Calculated properties

At the r2SCAN on r2SCAN+rVV10 geometries level, a C atom (in C12H31N4W; bonded to 3 H and C; one of 6 alike) of reacted W(NtBu)2(NMe2)2 (turned into C12H31N4W (with H from the slab, on O)) on (0001) face of low quartz (α-SiO₂), terminated by geminal silanols at 9.7 per nm² (areal coverage of 0.70 per square nanometer) (remark: other products may be lower) shows a Bader effective charge of carbon in the ground state of 0.00 e, a Bader charge on C in the core-hole state, including the charge of the hole of -1.08 e, an adsorbate Bader electron gain in the core-hole state (overstates charge transfer) of 0.08 and a highest minus lowest initial-state C 1s core-level shift (CLS) among like atoms of 0.25 eV.